Calculated properties

Q: What does r2SCAN with semicore states give for an O atom (bonded to 4 Zn at 1.96 to 2.01 Å) in low-density amorphous InGaZnO4 (5.53 g/cm³) (pristine, quenched model 6) (remark: such values missed their lab check; a learned potential made the glass)?
A: The nuclear quadrupole coupling constant C_Q of ¹⁷O is 1.49 MHz.